{"formula": "rock-salt MgO", "case": "Ga(Mg)–v(O), charge 0, spin 1/2, about C4v symmetry, nucleus: O with 6 Mg at 2.10 to 2.12 Å, 3.5 Å from the atom with the most spin, mean of 4 alike", "xc": "r2SCAN on HSE06 geometries", "remark": "in a test radical the isotropic part was over 25% off the all-electron value", "¹⁷O A_iso [MHz]": -4.91, "¹⁷O anisotropic HFCC A_aniso (A∥ = A_iso + 2A_aniso) [MHz]": -1.04}
{"formula": "baddeleyite-type HfO2", "case": "C(O)–Y(Hf), charge 0, spin 1/2, on the O site with 3 Hf at a mean 2.08 Å, about C1 symmetry, nucleus: O with 3 Hf at 2.06 to 2.09 Å, 2.76 Å from the atom with the most spin", "xc": "DD-PBE0 on HSE06 geometries", "¹⁷O A_iso [MHz]": -12.7, "¹⁷O anisotropic HFCC A_aniso (A∥ = A_iso + 2A_aniso) [MHz]": -4.60, "e²qQ/h for ¹⁷O [MHz]": -0.92, "atomic spin population (Voronoi partitioning) [electrons]": 0.030}
{"formula": "zircon-type HfSiO4", "case": "Y(Hf)–H(i), charge +1, spin 1/2, about C1 symmetry, nucleus: O with 1 Si at 1.68 Å, 1 Hf at 2.18 Å and 1 Y at 2.63 Å, with the most spin", "xc": "HSE", "¹⁷O A_iso [MHz]": -54.4, "¹⁷O anisotropic HFCC A_aniso (A∥ = A_iso + 2A_aniso) [MHz]": -92.7, "e²qQ/h for ¹⁷O [MHz]": -9.91, "asymmetry of the EFG tensor": 0.76, "atomic spin population (Voronoi partitioning) [electrons]": 0.585, "spin-up minus spin-down s occupation in the atom's PAW sphere [electrons]": 0.011}
{"formula": "α-Al2O3", "case": "La(Al)–O(i), charge +1, spin 1/2, about C1 symmetry, nucleus: O with 4 Al at 1.82 to 1.99 Å, 2.96 Å from the atom with the most spin", "xc": "r2SCAN on HSE06 geometries", "remark": "in a test radical the isotropic part was over 25% off the all-electron value", "¹⁷O A_iso [MHz]": -3.40, "¹⁷O anisotropic HFCC A_aniso (A∥ = A_iso + 2A_aniso) [MHz]": -2.45}
{"formula": "low quartz (SiO2)", "case": "C(O)–Cu(i), charge +2, spin 1/2, about C1 symmetry, nucleus: O with 2 Si at 1.69 to 1.70 Å and 1 Cu at 1.89 Å, 3.24 Å from the atom with the most spin", "xc": "DD-PBE0 on HSE06 geometries", "remark": "may be spin-contaminated", "¹⁷O A_iso [MHz]": 19.4, "¹⁷O anisotropic HFCC A_aniso (A∥ = A_iso + 2A_aniso) [MHz]": 4.56, "e²qQ/h for ¹⁷O [MHz]": 5.55, "atomic spin population (Voronoi partitioning) [electrons]": -0.018}
{"formula": "bixbyite In2O3", "sg": "Ia-3", "case": "Rh on In's site, charge +1, spin 1/2, on the In site with 6 O at a mean 2.18 Å, about Ci symmetry, nucleus: O with 4 In at 2.11 to 2.24 Å, 4.06 Å from the atom with the most spin, mean of 2 alike", "xc": "DD-PBE0 on HSE06 geometries", "¹⁷O A_iso [MHz]": -3.86, "¹⁷O anisotropic HFCC A_aniso (A∥ = A_iso + 2A_aniso) [MHz]": -2.24, "e²qQ/h for ¹⁷O [MHz]": -1.63, "atomic spin population (Voronoi partitioning) [electrons]": 0.012}
{"formula": "HfZrO4 (hafnium zirconium oxide)", "sg": "Pc, no. 7", "case": "Si(Hf)–O(i), polar orthorhombic phase, Hf and Zr in alternate (001) planes, charge -1, spin 1/2, about C1 symmetry, nucleus: O with 1 Si at 1.75 Å, 1 O at 1.98 Å and 2 Zr at 2.14 to 2.29 Å, part of the defect and with the most spin", "xc": "PBEsol on HSE06 geometries", "remark": "this charge is never the stable one", "¹⁷O A_iso [MHz]": -47.8, "¹⁷O anisotropic HFCC A_aniso (A∥ = A_iso + 2A_aniso) [MHz]": -72.7, "atomic spin population (Voronoi partitioning) [electrons]": 0.442}
{"formula": "monoclinic ZrO2", "sg": "P21/c, no. 14", "case": "Co(Zr) center, charge -2, spin 3/2, about C1 symmetry, nucleus: O with 2 Zr at 1.99 to 2.01 Å and 1 Co at 2.16 Å, 2.16 Å from the atom with the most spin", "xc": "HSE", "¹⁷O A_iso [MHz]": -10.1, "¹⁷O anisotropic HFCC A_aniso (A∥ = A_iso + 2A_aniso) [MHz]": -2.59, "e²qQ/h for ¹⁷O [MHz]": -0.42, "asymmetry of the EFG tensor": 0.47, "atomic spin population (Voronoi partitioning) [electrons]": 0.038, "spin-up minus spin-down s occupation in the atom's PAW sphere [electrons]": 0.004}
{"formula": "hexagonal La2O3", "case": "Bi(La) center, charge +1, spin 1/2, about C3v symmetry, nucleus: O with 1 Bi at 2.14 Å and 3 La at 2.42 to 2.43 Å, 2.75 Å from the atom with the most spin", "xc": "DD-PBE0 on HSE06 geometries", "remark": "this charge is never the stable one", "¹⁷O A_iso [MHz]": 5.03, "¹⁷O anisotropic HFCC A_aniso (A∥ = A_iso + 2A_aniso) [MHz]": -0.95, "e²qQ/h for ¹⁷O [MHz]": -3.82, "atomic spin population (Voronoi partitioning) [electrons]": 0.000}
{"formula": "cubic Y2O3", "sg": "Ia-3", "case": "Al on Y's site next to Al on Y's site, charge -1, spin 1/2, on the Y site with 6 O at a mean 2.28 Å and the Y site with 6 O at a mean 2.28 Å, about C1 symmetry, nucleus: O with 4 Y at 2.23 to 2.35 Å, 4.47 Å from the atom with the most spin", "xc": "r2SCAN on HSE06 geometries", "remark": "in a test radical the isotropic part was over 25% off the all-electron value", "¹⁷O A_iso [MHz]": -17.5, "¹⁷O anisotropic HFCC A_aniso (A∥ = A_iso + 2A_aniso) [MHz]": -3.98}
{"formula": "β-Ga2O3", "sg": "C2/m, no. 12", "case": "Bi(Ga) center, charge +1, spin 1/2, on the Ga site with 6 O at a mean 2.00 Å, about Cs symmetry, nucleus: O with 3 Ga at 1.89 to 2.12 Å and 1 Bi at 2.25 Å, 2.25 Å from the atom with the most spin, mean of 2 alike", "xc": "r2SCAN on HSE06 geometries", "remark": "in a test radical the isotropic part was over 25% off the all-electron value", "¹⁷O A_iso [MHz]": -49.6, "¹⁷O anisotropic HFCC A_aniso (A∥ = A_iso + 2A_aniso) [MHz]": -15.2}
{"formula": "O4 Si1 Zr1", "sg": "I41/amd, no. 141", "case": "La(Zr)–N(O), charge +1, spin 1/2, about C1 symmetry, nucleus: O with 1 N at 1.37 Å, 1 Si at 1.75 Å and 1 Zr at 2.28 Å, 1.37 Å from the atom with the most spin", "xc": "DD-PBE0 on HSE06 geometries", "remark": "a lower, rearranged state exists", "¹⁷O A_iso [MHz]": -17.9, "¹⁷O anisotropic HFCC A_aniso (A∥ = A_iso + 2A_aniso) [MHz]": -26.8, "e²qQ/h for ¹⁷O [MHz]": -12.2, "atomic spin population (Voronoi partitioning) [electrons]": 0.144}
{"formula": "tetragonal rutile SnO2", "case": "In(Sn)–N(O), charge +3, spin 1/2, about C1 symmetry, nucleus: O with 1 N at 1.36 Å and 2 Sn at 2.24 Å, 1.36 Å from the atom with the most spin", "xc": "r2SCAN on HSE06 geometries", "remark": "in a test radical the isotropic part was over 25% off the all-electron value", "¹⁷O A_iso [MHz]": -15.6, "¹⁷O anisotropic HFCC A_aniso (A∥ = A_iso + 2A_aniso) [MHz]": -16.1}
{"formula": "wurtzite ZnO", "sg": "P63mc, no. 186", "case": "Ag(Zn)–Ga(Zn), charge +1, spin 1/2, about C1 symmetry, nucleus: O with 3 Zn at 1.94 to 1.99 Å and 1 Ag at 2.08 Å, 2.08 Å from the atom with the most spin", "xc": "DD-PBE0 on HSE06 geometries", "¹⁷O A_iso [MHz]": -18.7, "¹⁷O anisotropic HFCC A_aniso (A∥ = A_iso + 2A_aniso) [MHz]": -23.1, "e²qQ/h for ¹⁷O [MHz]": -1.92, "atomic spin population (Voronoi partitioning) [electrons]": 0.136}
{"formula": "hexagonal GeO2", "case": "Y(Ge) center, charge 0, spin 1/2, about C1 symmetry, nucleus: O with 1 Ge at 1.70 Å and 1 Y at 2.08 Å, 2.87 Å from the atom with the most spin", "xc": "PBEsol on HSE06 geometries", "remark": "a lower, rearranged state exists", "¹⁷O A_iso [MHz]": -9.72, "¹⁷O anisotropic HFCC A_aniso (A∥ = A_iso + 2A_aniso) [MHz]": -23.0, "e²qQ/h for ¹⁷O [MHz]": -4.82, "atomic spin population (Voronoi partitioning) [electrons]": 0.152}
{"formula": "antiferrodistortive SrTiO3", "case": "Co(Ti) center, charge 0, spin 1/2, about C1 symmetry, nucleus: O with 1 Co at 1.83 Å, 1 Ti at 2.13 Å and 4 Sr at 2.63 to 2.79 Å, 1.83 Å from the atom with the most spin", "xc": "PBEsol on HSE06 geometries", "remark": "some of the distortion may be the host's own", "¹⁷O A_iso [MHz]": -4.38, "¹⁷O anisotropic HFCC A_aniso (A∥ = A_iso + 2A_aniso) [MHz]": -17.4, "e²qQ/h for ¹⁷O [MHz]": -6.63, "atomic spin population (Voronoi partitioning) [electrons]": 0.099}
{"formula": "InGaZnO4", "sg": "P2/m", "case": "Re on Ga's site, Ga and Zn ordered in rows, charge +2, spin 1, about Cs symmetry, nucleus: O with 1 Re at 1.86 Å, 1 Ga at 1.99 Å and 1 Zn at 2.11 Å, 1.86 Å from the atom with the most spin, mean of 2 alike", "xc": "HSE", "¹⁷O A_iso [MHz]": -4.00, "¹⁷O anisotropic HFCC A_aniso (A∥ = A_iso + 2A_aniso) [MHz]": -9.37, "e²qQ/h for ¹⁷O [MHz]": 6.25, "asymmetry of the EFG tensor": 0.36, "atomic spin population (Voronoi partitioning) [electrons]": 0.105, "spin-up minus spin-down s occupation in the atom's PAW sphere [electrons]": 0.001}